Calculated properties

The 121Sb Mössbauer spectrum of Cs2Rb2HgSb2 [R-3m] was studied in r²SCAN+rVV10, where its isomer shift against InSb (Sb) equals 0.40 mm/s, its quadrupole coupling (Sb) equals -10.45 mm/s, its field gradient Vzz (Sb) equals 23.8 ×10²¹ V/m² and its field gradient's asymmetry (Sb) equals 0.00. Sr₂IrZn₆ intermetallic [P3̄m1] was studied in r²SCAN (remark: metallic, and in good metals electrons carry most of the heat), where its bulk over shear modulus equals 2.24, its longitudinal sound speed equals 3.51 km/s, its transverse sound speed equals 1.86 km/s, its mean sound speed equals 2.07 km/s, its Debye temperature equals 230 K and its minimum lattice thermal conductivity equals 0.56 W/(m K). C₄H₂₀I₈N₂O₄Sb₂ [P2₁/c] was studied in r²SCAN+rVV10, where its hole mass (at 3° from [10−1]) equals 0.56 m_e, its hole mass (along b) equals 0.58 m_e and its hole mass (at 24° from the normal to the bc plane) equals 0.80 m_e. Within r²SCAN, Na₇O₂At₃ [I4/mmm] is found to have a mean electron mass of 0.24 electron masses. Mg₄PtAg intermetallic [C2/m] was studied in r²SCAN, where its interband ε2 (0.5 eV) equals 46, its interband ε2 (0.75 eV) equals 39, its interband ε2 (1 eV) equals 41, its interband ε2 (1.25 eV) equals 25, its interband ε2 (1.5 eV) equals 18 and its interband ε2 (2 eV) equals 17. Within r²SCAN+rVV10, tantalum nickel selenide (Ta₂NiSe₆) [C2/m] is found to have an elastic constant (C46) of -6.6 GPa. Tl3Er2TmS6 [C2/m] was studied in r²SCAN+rVV10, where its energy of formation equals -1.74 eV per atom. Within r²SCAN, TaCrRh6 [P4/mmm] is found to have a resistivity times mean free path along worst axis of 11.8 ×10⁻¹⁶ Ω m². Within r²SCAN, silver tin phosphide (AgSnP₁₄) [Pnma] is found to have an electrons per atom (filled shells, Ag 4d) of 9.8, a band centre from the Fermi level (filled shells, Ag 4d) of -4.26 eV, an electrons per atom (filled shells, Sn 5s) of 1.7, a band centre from the Fermi level (filled shells, Sn 5s) of -5.86 eV, an electrons per atom (filled shells, Sn 5p) of 2.0 and a band centre from the Fermi level (filled shells, Sn 5p) of -2.89 eV. Within r²SCAN, KAc₂(IO₆)(O₂) [P2/m] is found to have an electrons per atom (filled shells, K 3p) of 6.0, a band centre from the valence band top (filled shells, K 3p) of -12.29 eV, an electrons per atom (filled shells, Ac 6d) of 1.0, a band centre from the valence band top (filled shells, Ac 6d) of -3.12 eV, an electrons per atom (filled shells, Ac 5f) of 0.4 and a band centre from the valence band top (filled shells, Ac 5f) of -2.66 eV. C₅H₅BrN₂ [P2₁/c] was studied in r²SCAN, where its r2SCAN gap without the coupling equals 3.34 eV. Ca4Al2Si2O11 [C2] was studied in r²SCAN, where its mean Bader charge (Ca) equals 1.61 e, its mean Bader charge (Al) equals 2.60 e, its mean Bader charge (Si) equals 3.31 e and its mean Bader charge (O) equals -1.66 e. magnesium rhodium telluride (Mg₅Rh₆Te) [Cmmm] was studied in r²SCAN, where its states at the Fermi level per eV per atom of its element (Rh 4d) equals 0.34, its states at the Fermi level per eV per atom of its element (Te 5s) equals 0.032 and its states at the Fermi level per eV per atom of its element (Te 5p) equals 0.13. Within r²SCAN, La₃Pt₅ intermetallic [C2/m] is found to have a volume of 22.7 Å³ per atom. HfTiNi2Cu2Al2 [P-4m2] was studied in r²SCAN, where its field gradient Vzz (Cu) equals -0.35 ×10²¹ V/m², its field gradient's asymmetry (Cu) equals 0.97, its quadrupole coupling size (Cu) equals 1.85 MHz and its highest NQR line (Cu) equals 1.06 MHz. Within r²SCAN, Bi6MoO12 [R-3] is found to have an electrons per atom (filled shells, Bi 6s) of 1.7, a band centre from the valence band top (filled shells, Bi 6s) of -8.14 eV, an electrons per atom (filled shells, Bi 6p) of 1.3, a band centre from the valence band top (filled shells, Bi 6p) of -3.64 eV, an electrons per atom (filled shells, Mo 4d) of 3.4 and a band centre from the valence band top (filled shells, Mo 4d) of -4.41 eV.